α-cristobalite SiO2(101) surface with 4.9 single silanol groups per nm², N atom (in C6H16HfN2O; bonded to 2 C and Hf; N-C 1.45 Å, N-Hf 2.05 Å) of the adsorbed product of the step O-Hf(NEtMe)3* + O → O-HfO(NEtMe)2* + NEtMe (earlier: Hf(NEtMe)4 binds at O-H and loses NEtMe as HNEtMe), surface concentration Γ = 0.61 nm⁻² by PBEsol ΔSCF on r2SCAN+rVV10 geometries (remark: its lab check passed, but had no case like this; the product may have lower forms) → BE(N 1s) relative to E_vac of the surface prior to adsorption (single-line experimental calibration) 403.81 eV
bare Co(0001) surface, N atom (bonded to 3 C, and to Co of the surface) of intact adsorbed NMe3, surface concentration Γ = 1.19 nm⁻² by RPBE ΔSCF on r2SCAN+rVV10 geometries (remark: its lab check passed, but had no case like this) → N 1s core-level binding energy relative to EF (calibrated against one experimental peak) 400.02 eV
Mo(110) surface with a 1/2 ML (2×1) oxygen overlayer in threefold sites, N atom (in C8H21N2Si; bonded to H, C and Si; donating an H bond to O) of reacted SiH2(NHtBu)2 (split into C8H21N2Si (on O) and H (on Mo)), surface concentration Γ = 0.55 nm⁻² by RPBE ΔSCF on r2SCAN+rVV10 geometries (remark: its lab check passed, but had no case like this; other products may be lower) → N 1s core-level binding energy relative to EF (calibrated against one experimental peak) 398.59 eV
uncovered, distorted (100) face of TaN in its cubic phase, surface N atom (bonded to 4 Ta, and to Zr of the adsorbate; 0.3 Å above the adsorbate-free surface's top heavy atom) beside intact adsorbed ZrCp(NMe2)3, surface concentration Γ = 0.65 nm⁻² by PBEsol ΔSCF on r2SCAN+rVV10 geometries (remark: its lab check passed, but had no case like this; the thin slab distorts; the surface is metastable, as it has a lower form; the slab is probably too thin, so it may be 0.4 eV off) → N 1s core-level binding energy relative to EF (calibrated against one experimental peak) 397.97 eV, N 1s chemical shift referenced to the substrate's own N 1s line -0.67 eV
hydroxylated hexagonal La2O3(0001), with 10.0 OH per nm², N atom (in C12H29N3Ta; bonded to C and Ta; accepting an H bond from O) of the adsorbed product of the step O-H* + Ta(NtBu)(NEt2)3 → O-Ta(NtBu)(NEt2)2* + HNEt2, coverage 0.83 per nm² by r2SCAN ΔSCF on r2SCAN+rVV10 geometries (remark: its lab check passed, but had no case like this; one of several forms of this termination; the surface is metastable, as it has a lower form; the product may have lower forms; a little less sure, as it converged slowly) → BE(N 1s) relative to E_vac of the surface prior to adsorption (single-line experimental calibration) 399.69 eV
hydroxylated monoclinic HfO2(-111), with 2.3 terminal OH and 2.3 bridging OH per nm², N atom (in C9H17N2Zr; bonded to 2 C and Zr, and to Hf of the surface; one of 2 alike) of the adsorbed product of the step O-H* + ZrCp(NMe2)3 → O-Zr(C5H5)(NMe2)2* + HNMe2, coverage 0.76 per nm² by PBEsol ΔSCF on r2SCAN+rVV10 geometries (remark: its lab check passed, but had no case like this; the product may have lower forms) → BE(N 1s) relative to E_vac of the surface prior to adsorption (single-line experimental calibration) 403.18 eV
hydroxylated monoclinic ZrO2(-111) surface (4.5 bridging OH/nm²), N atom (in C4H11N2Zr; bonded to 2 C and Zr) of the adsorbed product of the step O-Zr(NMe2)3* → O-Zr(NMe2)(NMeCH2)* + HNMe2 (earlier: Zr(NMe2)4 binds at O-H and loses NMe2 as HNMe2), surface concentration Γ = 0.75 nm⁻² by r2SCAN ΔSCF on r2SCAN+rVV10 geometries (remark: its lab check passed, but had no case like this; the product may have lower forms) → BE(N 1s) relative to E_vac of the surface prior to adsorption (single-line experimental calibration) 401.89 eV
bare β-Si3N4(0001), surface N atom (bonded to 2 Si, and to Si of the adsorbate; 0.2 Å below the adsorbate-free surface's top heavy atom) beside reacted SiF4 (split into F3Si (on N and Si) and F (on Si)), coverage 0.67 per nm² by PBEsol ΔSCF on r2SCAN+rVV10 geometries (remark: its lab check passed, but had no case like this; the surface is metastable, as it has a lower form; other products may be lower) → BE(N 1s) relative to E_vac of the surface prior to adsorption (single-line experimental calibration) 404.28 eV, N 1s chemical shift referenced to the substrate's own N 1s line 1.47 eV
clean AlN(10-10) surface, surface N atom (bonded to 4 Al; 0.1 Å below the adsorbate-free surface's top heavy atom) beside the adsorbed product of the step TiCl4 → TiCl3* + Cl*, surface concentration Γ = 1.08 nm⁻² by PBEsol ΔSCF on r2SCAN+rVV10 geometries (remark: its lab check passed, but had no case like this; the product may have lower forms) → BE(N 1s) relative to E_vac of the surface prior to adsorption (single-line experimental calibration) 401.27 eV, N 1s chemical shift referenced to the substrate's own N 1s line -0.08 eV
hydroxylated anatase TiO2(001), with 4.7 terminal OH per nm², N atom (in H3N2; bonded to 2 H and N, and to Ti of the surface; accepting an H bond from O) of the adsorbed product of the step OH* + N2H4 → NHNH2* + H2O, coverage 0.78 per nm² by r2SCAN ΔSCF on r2SCAN+rVV10 geometries (remark: the real surface's full reconstruction is left out; the product may have lower forms) → BE(N 1s) relative to E_vac of the surface prior to adsorption (single-line experimental calibration) 406.29 eV
bare Ge(100) in the p(2×2) buckled-dimer reconstruction, N atom (bonded to H, N and C) of intact adsorbed benzotriazole, surface concentration Γ = 0.78 nm⁻² by PBEsol ΔSCF on r2SCAN+rVV10 geometries (remark: its lab check passed, but had no case like this; less sure, as electrons probably drifted into a level that the hole pulls down) → BE(N 1s) relative to E_vac of the surface prior to adsorption (single-line experimental calibration) 406.36 eV